ZrSn₃Se₈ (space group P2/m, No. 10) by rVV10 => compression modulus 34 GPa
Rb₂HfCl₄Br₂ (space group I4/m, No. 87) by PBEsol => Hill-averaged shear modulus GH 4.83 GPa, polycrystalline Young's modulus (Hill) 12.45 GPa, C11 18.72 GPa, C12 4.62 GPa, C13 6.68 GPa
MgCr₂SnO₆ (space group R3, No. 146) by r2SCAN (remark: without LO-TO splitting) => highest phonon wavenumber at q = 0 (without LO–TO splitting) 656 cm^-1
PbTiF₆ (space group Fm3̄m, No. 225) by LDA => ΔEf -3.17 eV atom⁻¹
Ir5GaAl4 (space group P4/mmm) by HSE06 => calculated band-gap energy 0.00 eV
MgCd₂ZnS₂O₂ (space group Pm, No. 6) by HSE06 => frequency of the highest optical mode at Γ in the computed cell 558.5 cm^-1, ΔH_mix relative to MgCd₂ZnO₄ (Pm) and MgCd₂ZnS₄ (Pm) 7.128 meV per atom
RbSrBi (space group P4/nmm, No. 129) by WC => ΔEf -0.71 eV atom⁻¹
Cd₂Zn₃Se₃TeS (space group Cm, No. 8) by PBEsol => Hill-averaged shear modulus GH 22.20 GPa, polycrystalline Young's modulus (Hill) 58.95 GPa, νH 0.328, polycrystalline longitudinal sound velocity 3.977 km s⁻¹, aggregate shear-wave velocity VS 2.013 km s⁻¹
ScYO3 (space group R-3) by r2SCAN (remark: without LO-TO splitting) => highest phonon wavenumber at q = 0 (without LO–TO splitting) 620 cm^-1
PtB (space group P3̄m1, No. 164) by PET-OMAD-S (machine-learned potential) => Hill-averaged shear modulus GH 62.20 GPa, polycrystalline Young's modulus (Hill) 168.9 GPa, C11 245.4 GPa, C12 146.4 GPa, C13 166.5 GPa, C33 389.8 GPa
Cu₅Ag (space group F4̄3m, No. 216) by r²SCAN+SOC => ΔEf 0.13 eV atom⁻¹
Sr₂Au₃Ge (space group R3̄m, No. 166), (0001)-plane biaxial strain: +1.5%, cell clamped out of plane by r2SCAN => density of states within about 0.2 eV of the Fermi energy 0.387 states/eV per atom, total energy per atom referenced to zero strain 5.138 meV per atom, average in-plane normal stress (+ tensile, − compressive) 2.252 GPa